* α-quartz SiO2 in P3221, C on Si's site, charge -1, spin 1/2, about C1 symmetry, nucleus: O with 1 C at 1.36 Å and 1 Si at 1.63 Å, 1.36 Å from the atom with the most spin, the lower in isotropic coupling's size of 2 such: HSE06 (remark: this charge is never the stable one) l = 1 component of the spin population in the atom's PAW sphere 0.068 electrons
* InGaZnO4 in P2/m, S on O's site, Ga and Zn ordered in rows, charge +1, spin 1/2, on the O site with 2 Ga and 2 Zn at a mean 2.03 Å, about Cs symmetry, nucleus: O with 1 Zn at 1.95 Å and 3 In at 2.17 to 2.18 Å, 2.94 Å from the atom with the most spin: HSE06 (remark: this charge is never the stable one) l = 1 component of the spin population in the atom's PAW sphere 0.062 electrons
* baddeleyite-type HfO2, oxygen divacancy, charge +1, spin 1/2, on the O site with 4 Hf at a mean 2.20 Å and the O site with 3 Hf at a mean 2.08 Å, about C1 symmetry, nucleus: O with 3 Hf at 2.05 to 2.10 Å, 3.64 Å from the atom with the most spin: HSE06 l = 1 component of the spin population in the atom's PAW sphere 0.011 electrons
* θ-Al2O3 in C2/m, vacancy of Al, charge 0, spin 3/2, on the Al site with 4 O at a mean 1.77 Å, about C2 symmetry, nucleus: O with 4 Al at 1.81 to 2.03 Å, 2.63 Å from the atom with the most spin, mean of 4 alike: HSE06 (remark: the ground state is unsure) l = 1 component of the spin population in the atom's PAW sphere 0.025 electrons